formula  space group  system  method  remark  result
PtAl  P213  freestanding (111) thin film (t = 0.84 nm), thickness: 12 atomic layers, surfaces: nonequivalent, top termination: Pt, cut 0.87 Å above the next Al layer, temperature: 300 K, current direction: [10-1]  PBEsol on rescaled r2SCAN geometries  not checked against measurements  ballistic-limit G/W (chemical potential shift Δμ = -0.2 eV) 3.88 G₀/nm; ballistic-limit G/W (chemical potential shift Δμ = -0.1 eV) 3.59 G₀/nm; ballistic-limit G/W (chemical potential shift Δμ = +0.1 eV) 2.14 G₀/nm; ballistic-limit G/W (chemical potential shift Δμ = +0.2 eV) 2.44 G₀/nm
NiAl  Pm-3m  free-standing 0.74 nm thick (111) film, 9 atomic layers, both faces Al-terminated, with 7.1 Cl atoms/nm² adsorbed in an ordered layer on the top face, 300 K, current along [10-1]  PBEsol on rescaled r2SCAN geometries  not checked against measurements  ballistic Landauer conductance per width 8.69 G₀/nm; ballistic conductance per unit area 0.906 ×10¹⁵ S/m²; ballistic conductance per area normalized to the bulk value 0.878; σ/σ_bulk in the constant relaxation time approximation with τ = τ_bulk 0.798; ballistic conductance ratio G/G_clean (same crystallographic direction) 0.897
ruthenium  P63/mmc  freestanding (0001) thin film (t = 0.64 nm), 3-atomic-layer slab, ordered Cl adsorption on the top side at a coverage of 7.9 × 10¹⁴ atoms/cm², conduction along [1-100] at 300 K  r²SCAN  not checked against measurements; the adsorbed atoms are so close that they probably repel and overlap  ballistic-limit G/W (chemical potential shift Δμ = -0.2 eV) 12.3 G₀/nm; ballistic-limit G/W (chemical potential shift Δμ = -0.1 eV) 12.2 G₀/nm; ballistic-limit G/W (chemical potential shift Δμ = +0.1 eV) 11.9 G₀/nm; ballistic-limit G/W (chemical potential shift Δμ = +0.2 eV) 12.0 G₀/nm
titanium disilicide  Fddd  freestanding (001) thin film (t = 1.07 nm), axes chosen so that a < b < c, 5-atomic-layer slab, ordered hydrogen overlayer on the upper surface, coverage 5.1 atoms nm⁻², 300 K, current in the [100] direction  RPBE on rescaled r2SCAN geometries  not checked against measurements  ballistic-limit G/W (chemical potential shift Δμ = -0.2 eV) 7.01 G₀/nm; ballistic-limit G/W (chemical potential shift Δμ = -0.1 eV) 6.67 G₀/nm; ballistic-limit G/W (chemical potential shift Δμ = +0.1 eV) 6.24 G₀/nm; ballistic-limit G/W (chemical potential shift Δμ = +0.2 eV) 7.64 G₀/nm
Cu  Fm-3m  free-standing 1.07 nm thick (100) film, 6 atomic layers, with 7.8 F atoms/nm² adsorbed in an ordered layer on the top face, 300 K, current along [011]  RPBE on rescaled r2SCAN geometries  not checked against measurements  ballistic-limit G/W (chemical potential shift Δμ = -0.2 eV) 9.78 G₀/nm; ballistic-limit G/W (chemical potential shift Δμ = -0.1 eV) 7.89 G₀/nm; ballistic-limit G/W (chemical potential shift Δμ = +0.1 eV) 10.5 G₀/nm; ballistic-limit G/W (chemical potential shift Δμ = +0.2 eV) 12.4 G₀/nm
tantalum  Im-3m  freestanding (111) thin film (t = 1.15 nm), conduction along [1-21] at 300 K, 12 atomic planes thick  r²SCAN  not checked against measurements; magnetic here, unlike the bulk, perhaps spuriously; functionals differ widely on its moments  ballistic-limit G/W (chemical potential shift Δμ = -0.2 eV) 9.58 G₀/nm; ballistic-limit G/W (chemical potential shift Δμ = -0.1 eV) 7.53 G₀/nm; ballistic-limit G/W (chemical potential shift Δμ = +0.1 eV) 5.45 G₀/nm; ballistic-limit G/W (chemical potential shift Δμ = +0.2 eV) 6.25 G₀/nm
IrAl  Pm-3m  free-standing 0.42 nm thick (110) film, 2 atomic layers, 300 K, current along [001]  RPBE on rescaled r2SCAN geometries  not checked against measurements  ballistic-limit G/W (chemical potential shift Δμ = -0.2 eV) 6.36 G₀/nm; ballistic-limit G/W (chemical potential shift Δμ = -0.1 eV) 6.04 G₀/nm; ballistic-limit G/W (chemical potential shift Δμ = +0.1 eV) 5.28 G₀/nm; ballistic-limit G/W (chemical potential shift Δμ = +0.2 eV) 5.07 G₀/nm
molybdenum disilicide  I4/mmm  freestanding (110) thin film (t = 0.91 nm), conduction along [1-1-1] at 300 K, 4 atomic planes thick  r²SCAN  not checked against measurements  ballistic Landauer conductance per width 4.64 G₀/nm; ballistic conductance per unit area 0.397 ×10¹⁵ S/m²; ballistic conductance per area normalized to the bulk value 2.93; σ/σ_bulk in the constant relaxation time approximation with τ = τ_bulk 1.95
iridium  Fm-3m  freestanding (111) thin film (t = 1.11 nm), 5-atomic-layer slab, ordered Cl adsorption on the top side at a coverage of 7.8 × 10¹⁴ atoms/cm², conduction along [1-21] at 300 K  RPBE on rescaled r2SCAN geometries  not checked against measurements; the adsorbed atoms are so close that they probably repel and overlap  ballistic-limit G/W (chemical potential shift Δμ = -0.2 eV) 21.4 G₀/nm; ballistic-limit G/W (chemical potential shift Δμ = -0.1 eV) 22.1 G₀/nm; ballistic-limit G/W (chemical potential shift Δμ = +0.1 eV) 20.4 G₀/nm; ballistic-limit G/W (chemical potential shift Δμ = +0.2 eV) 20.9 G₀/nm
cobalt  Fm-3m  freestanding (100) thin film (t = 1.21 nm), conduction along [011] at 300 K, 7 atomic planes thick  GGA-PBEsol  not checked against measurements  ballistic Landauer conductance per width 22.3 G₀/nm; ballistic conductance per unit area 1.42 ×10¹⁵ S/m²; ballistic conductance per area normalized to the bulk value 0.856; σ/σ_bulk in the constant relaxation time approximation with τ = τ_bulk 0.849; relative contribution of the majority spin channel to the total ballistic conductance 39 %
nickel monosilicide  Pnma  freestanding (010) thin film (t = 0.67 nm), 4-atomic-layer slab, ordered N adsorption on the top side at a coverage of 3.5 × 10¹⁴ atoms/cm², conduction along [100] at 300 K  PBEsol on rescaled r2SCAN geometries  not checked against measurements  ballistic Landauer conductance per width 3.78 G₀/nm; ballistic conductance per unit area 0.439 ×10¹⁵ S/m²; ballistic conductance per area normalized to the bulk value 0.671; σ/σ_bulk in the constant relaxation time approximation with τ = τ_bulk 0.378; ballistic conductance ratio G/G_clean (same crystallographic direction) 0.637
tungsten disilicide  I4/mmm  freestanding (001) thin film (t = 1.95 nm), 15-atomic-layer slab, both surfaces Si-terminated, unrelaxed spacing of 1.29 Å to the subsurface W layer, T = 300 K, transport along [010]  PBEsol on rescaled r2SCAN geometries  not checked against measurements  ballistic-limit G/W (chemical potential shift Δμ = -0.2 eV) 9.70 G₀/nm; ballistic-limit G/W (chemical potential shift Δμ = -0.1 eV) 7.81 G₀/nm; ballistic-limit G/W (chemical potential shift Δμ = +0.1 eV) 7.54 G₀/nm; ballistic-limit G/W (chemical potential shift Δμ = +0.2 eV) 9.98 G₀/nm